* orthorhombic beryllium indium oxide (BeIn$_2$O$_4$) (Pnma): AMSET without the carriers' screening of phonons (r2SCAN's bands fitted to HSE06's, with spin-orbit coupling) relative contribution of polar optical phonons to electron scattering in the pure crystal at 900 K 99 %, thermoelectric power factor (PF) anisotropy ratio, best/worst axis, with electron doping optimised for the best axis (AMSET, T = 900 K) 1.2, peak n-type thermoelectric power factor S²σ at 900 K along the most favorable axis, from AMSET 2.9 μW/(cm K²), σ (AMSET, n$_e$ = 10¹⁹ cm⁻³, T = 900 K) 21 S/cm, electron mobility at n = 10¹⁹ cm⁻³ and 900 K (AMSET) 13 cm²/(V s)
* hexagonal intermetallic Co$_3$InSn$_2$ (P6/mmm), (30-31) surface: GGA-PBEsol γ$_{surf}$ 1.54 J m⁻²
* orthorhombic Cu$_2$NiO$_6$Te (I2$_1$2$_1$2$_1$): r2SCAN+U maximum local moment m$_{max}$ 1.68 μB, spontaneous magnetization 0.11 T, ferromagnetic stabilization energy relative to the lowest competing magnetic order -10 meV per magnetic atom
* tetragonal AgCdCuSe$_4$Si (I-4): r²SCAN aa component of the lattice thermal conductivity tensor at 300 K (BTE with r2SCAN force constants) 1.22 W m-1 K-1, b-axis κ$_l$ at T = 300 K obtained by solving the BTE with the r²SCAN functional 1.22 W m-1 K-1, r2SCAN BTE lattice thermal conductivity along c at 300 K 1.01 W m-1 K-1, mean free path above which phonons carry half of the heat at 300 K (Boltzmann transport, r²SCAN) 45.4 nm, directionally averaged lattice thermal conductivity κ$_l$ at 300 K for a monoisotopic composition (Peierls–Boltzmann equation, r2SCAN) 1.16 W m-1 K-1, four-phonon scattering fraction for heat-carrying modes at 300 K from the Boltzmann transport equation with r2SCAN 21.9 %
* ullmannite-type BiIrTe: AMSET without the carriers' screening of phonons (r2SCAN's bands fitted to HSE06's, with spin-orbit coupling) AMSET-predicted Seebeck coefficient α at 600 K for 10¹⁹ cm⁻³ electron doping -491 μV/K, electron POP scattering rate at 600 K (undoped crystal) 31.3 per ps, relative contribution of polar optical phonons to electron scattering in the pure crystal at 600 K 87 %, σ (AMSET, n$_e$ = 10¹⁹ cm⁻³, T = 600 K) 86 S/cm
* orthorhombic lutetium uranium oxide (Lu$_2$UO$_6$) (Immm): r²SCAN V/N 12.0 Å^3/atom
* YNb3O9 (P21/m): r²SCAN calculated lowest direct bandgap 3.30 eV
* monoclinic strontium tungsten oxide (Sr$_3$WO$_6$) (P2$_1$/c): HSE net spin moment 0.00 μ_B/atom
* L21 NiRh$_2$Sn, (111) surface: r²SCAN γ$_{surf}$ 1.80 J m⁻²
* trigonal intermetallic Pt$_2$Cu (P-3m1), (0001) surface: r²SCAN γ$_{surf}$ 1.13 J m⁻²
* orthorhombic rubidium tin arsenide (Rb$_2$SnAs$_2$) (Ibam): HSE calculated band gap 1.58 eV
* rhombohedral sodium tin selenide (NaSn$_4$Se$_8$) (R-3m), (0001) surface: r2SCAN+rVV10 γ$_{surf}$ 0.21 J m⁻²